First-principles data

We ran rev-vdW-DF2 on the band of the antisymmetric N-H stretch of weakly hydrogen-bonded NH2 bonded to Si (4 modes per cell) at the reacting site before the step N-H* + SiMe3(NMe2) → N-SiMe2(NMe2)* + CH4 on β-Si3N4(0001) with 6.0 NH2 and 6.0 NH per nm² (1.5 nm² cell) (remark: not checked against measurements) and found that its absolute IR intensity A per cell (E-field perpendicular to the surface) is 15 km/mol.

When the band of the antisymmetric C-H stretch of CH3 bonded to N (one mode per cell) at the reacting site after the step Si-H* + Hf(NEtMe)4 → Si-NEtMe* + HfH(NEtMe)3 on H/Si(100)-(2×1) at 1 ML coverage (one H on each dimerized Si) (cell area 1.2 nm²) is calculated with rev-vdW-DF2 (remark: not checked against measurements; the product may have lower forms), the absolute IR intensity A per cell (E-field perpendicular to the surface) is 2.8 km/mol.

We ran PBEsol on the band of the bend of OH bonded to Si (mixed with the motion of the slab's own bonds; Si-O stretch of OH bonded to Si; the 3rd highest in wavenumber of 4 such; one mode per cell) at the reacting site before the step O-H* + SiMe3(NMe2) → O-SiMe2(NMe2)* + CH4 on amorphous SiO2 with 4.1 OH per nm² (1.5 nm² cell) (remark: not checked against measurements; one small patch, and a learned potential made the glass; less sure, as it couples to atoms that were held; rough, from few k-points) and found that its IR intensity per cell summed over both in-plane directions is 190 km/mol.

When the band of the umbrella of GeH3 bonded to Ge (one mode per cell) at the reacting site before the step GeH3* → GeH* + H2(g) (at the two atoms of one dimer (Ge-GeH3 and Ge-H)) on otherwise hydrogen-saturated 2×1 germanium (001) surface (cell area 2.6 nm²) is calculated with r2SCAN+rVV10 (remark: not checked against measurements; this method's intensities are noisy on Si and Ge, and weak ones by twofold or more), the absolute IR intensity A per cell (E-field perpendicular to the surface) is 120 km/mol.

When the band of the C-H stretch of CH3 bonded to N (the highest in wavenumber of 3 such; 3 modes per cell) at the reacting site after the step N-H* + Hf(NMe2)4 → N-Hf(NMe2)3* + HNMe2 on AlN(10-10), with one NH2 on each top Al and one H on each top N (0.9 nm² cell) is calculated with PBEsol (remark: not checked against measurements; the product may have lower forms; rough, from few k-points), the IR intensity per cell summed over both in-plane directions is 41 km/mol.

When the band of the bend of CH bonded to two C (the 6th highest in wavenumber of 9 such; 3 modes per cell) at the reacting site after the step OH* + aniline → NHPh* + H2O on hydroxylated monoclinic HfO2(-111), with 2.3 terminal OH and 2.3 bridging OH per nm² (1.3 nm² cell) is calculated with rev-vdW-DF2 (remark: not checked against measurements; the product may have lower forms), the absolute IR intensity A per cell (E-field perpendicular to the surface) is 2.4 km/mol.

We ran rev-vdW-DF2 on the band of the Ru-N stretch of NH bonded to C and Ru (one mode per cell) at the reacting site after the step aniline → NHPh* + H* (aniline dissociates at a bond to H) on bare Ru(0001) (1.0 nm² cell) (remark: not checked against measurements; the product may have lower forms) and found that its absolute IR intensity A per cell (E-field perpendicular to the surface) is 2.8 km/mol.

We ran rev-vdW-DF2 on the band of the bend of OH bonded to two Al (the 3rd highest in wavenumber of 3 such; one mode per cell) at the reacting site after the step O-H* + MoF6 → O-MoF5* + HF on hydroxylated α-Al2O3(0001), with 15.3 bridging OH per nm² (1.4 nm² cell) (remark: not checked against measurements; the product may have lower forms) and found that its absolute IR intensity A per cell (E-field perpendicular to the surface) is 5.9 km/mol.